DFT results

Crystal; System; Theory; Remark; O 1s chemical shift from the average binding energy in the bulk-like region of the amorphous Al2O3 [eV]
In-terminated InP(001) capped with Al2O3; "O atom (bonded to 3 Al at 1.76 to 1.94 Å; 5.8 Å into the amorphous Al2O3 from the interface) in a stack"; HSE06 ΔSCF; "atoms' shifts narrowly missed their lab check; one small model of the interface"; 0.09